First-principles data

At the PET-MAD-S 1.6 (machine-learned potential) level, ZrTi5Ga2N2 (Amm2) shows a Hill-averaged shear modulus GH of 93.16 GPa, a Hill-averaged Young's modulus of 226.6 GPa, a Poisson's ratio (Hill) of 0.216, a polycrystalline longitudinal sound velocity of 6.615 km s⁻¹, a polycrystalline transverse sound velocity of 3.981 km s⁻¹ and an elastic Debye temperature θD of 543.0 K.

At the PET-OMAD-S (machine-learned potential) level, PbSiGe2 (C2/m) shows a Hill-averaged shear modulus GH of 24.25 GPa, a Hill-averaged Young's modulus of 63.09 GPa, a Poisson's ratio (Hill) of 0.301, a polycrystalline longitudinal sound velocity of 3.740 km s⁻¹, a polycrystalline transverse sound velocity of 1.996 km s⁻¹ and an elastic Debye temperature θD of 224.2 K.

According to DFT-PBEsol, triclinic Zn2Hg3CdSe6 (P1, no. 1) (remark: doubtful: differences from other cells or methods may come from unequal k-meshes, smearings or other settings) has a Hill-averaged shear modulus GH of 18.05 GPa, a Hill-averaged Young's modulus of 48.86 GPa and a highest phonon frequency at q = 0 for the cell used in the calculation of 211.3 cm-1.

At the PET-OMAD-S (machine-learned potential) level, Rh2Ir (Immm) shows a Hill-averaged shear modulus GH of 204.8 GPa, a Hill-averaged Young's modulus of 503.3 GPa, a Poisson's ratio (Hill) of 0.229, a polycrystalline longitudinal sound velocity of 6.011 km s⁻¹, a polycrystalline transverse sound velocity of 3.564 km s⁻¹ and an elastic Debye temperature θD of 491.5 K.